First-principles data

| formula | symmetry | method | remark | highest optical phonon frequency at Γ [cm^-1] |
|---|---|---|---|---|
| Ag₂SrSe₂ | #164 | DFT-LDA | without LO-TO splitting | 180 |
| Zn₃Sr₂O₅ | #71 | GGA-PBEsol | without LO-TO splitting | 601 |